First-principles data

crystal	case	method	remark	result
amorphous SiO2 with 2.1 OSiMe3 and 2.1 OH per nm²	etch step (*O)3Si(OSi(CH3)3) + HCl(g) → (*O)3SiCl + Si(CH3)3(OH)(g) (HCl replacing OSi(CH3)3), at the Si that starts bonded to O at 1.59, O at 1.61, O at 1.65 and O at 1.65 Å, whose 1.59 Å bond breaks, 1.45 nm² cell	r²SCAN+rVV10	not checked against measurements; one patch of a glass that a learned potential made; one site of one small amorphous model	adsorption energy of the pre-reaction complex (negative if exothermic) -0.40 eV; ΔE (separated reactants → separated products) 0.61 eV; adsorbed product complex energy with respect to the isolated reactants 0.13 eV; desorption energy E_des of the volatile product 0.48 eV
Si(111) terminated with one F per outermost Si atom	etch step (*Si)SiF3 + Cl(g) → *Si• + SiClF3(g) (Cl• breaking the last Si-Si back bond; once the site has reacted with 2 F2), 1.15 nm² cell	HSE06-D3(BJ)//r²SCAN+rVV10 with a ωB97M-V cluster correction	not checked against measurements; an adsorbed atom starts beneath the surface; without the halogen atom's spin-orbit coupling	adsorption energy of the unreacted molecule (negative = exothermic) -0.08 eV; ΔE_rxn (separated reactants → separated products) -2.85 eV
Ge(100)-(2×1), with one H on each dimer atom	etch step (*Ge)2(*GeH)Ge• + NF3(g) → (*Ge)2(*GeH)GeF + NF2(g) (the dangling bond taking F from NF3), 1.28 nm² cell	rev-vdW-DF2//r²SCAN+rVV10	not checked against measurements	adsorption energy of the pre-reaction complex (negative if exothermic) -0.14 eV; ΔE (separated reactants → separated products) -2.04 eV; adsorbed product complex energy with respect to the isolated reactants -2.17 eV; desorption energy E_des of the volatile product 0.13 eV